First-principles data

GaP2 (space group Cmc2_1) by r²SCAN -> calculated band-gap energy 0.48 eV
ZnCoRhO4 (space group Imma), (110) surface, no spin by r²SCAN (remark: may be polar) -> surface energy per unit area 2.08 J/m^2
Si2BP (space group I-42d) by PBEsol, with the gap widened to HSE06's -> optical dielectric constant ε_∞ with the gap opened to match HSE06 10.1, static permittivity ε_s (HSE06-corrected band gap) 11.7
GeTeO5 (space group C2/c), (110) surface by r²SCAN -> surface energy per unit area 1.19 J/m^2
LaAg3O6 (space group C2/m) by r²SCAN -> magnetic moment 0.00 μB/atom
SrGeN2 (space group P2_1/c) by HSE06 -> average volume per atom 15.2 Å3/atom
CrTaO4 (space group P2/c) by PBEsol+U, of the electrons alone, at long wavelengths -> index of refraction (n) 2.468, optical anisotropy Δn 0.084
CuHgCdInS4 (space group I-4), (101) surface by r²SCAN+rVV10 (remark: may be polar) -> surface energy per unit area 0.68 J/m^2